Computed values

| Formula | Case | Method | Remark | Result |
|---|---|---|---|---|
| a 4-layer stack of MoSe2 in AbA BcB CaC AcA stacking | sites lettered from the bottom, anions in capitals | optB86b-vdW | not checked against measurements; sensitive to the choice of valence shells | interlayer binding energy (per interface) 25.10 meV/Å² |
| WS₂ multilayer of 5 layers stacked AbA/CaC/BcB/CaC/AcA from the bottom up | stacking listed bottom to top, anions in uppercase | rev-vdW-DF2 | not checked against measurements; this method probably binds layers somewhat too strongly | interlayer binding energy (per interface) 22.63 meV/Å² |
| 5-layer stack of BN in Ab Bc Cb Ba Ac stacking | stacking listed bottom to top, anions in uppercase | rev-vdW-DF2 | not checked against measurements; this method probably binds layers somewhat too strongly | interlayer binding energy (per interface) 21.26 meV/Å² |
| bilayer of α-In2Se3-type Al2Te3 (fourfold side down) sliding from AbBcA BcCaB to AbBcA CaAbC stacking | stacking listed bottom to top, anions in uppercase | rev-vdW-DF2 | not checked against measurements; rough, as the gap is nearly or fully closed; sensitive to the choice of valence shells | interlayer binding energy (in AbBcA BcCaB stacking) 17.54 meV/Å²; peak interlayer shear stress (out of AbBcA BcCaB stacking) 353 MPa |
| a 5-layer stack of WSe2 in AbA BcB AbA BcB CaC stacking | sites lettered from the bottom, anions in capitals | rev-vdW-DF2 | not checked against measurements; sensitive to the choice of valence shells | interlayer binding energy (per interface) 22.47 meV/Å² |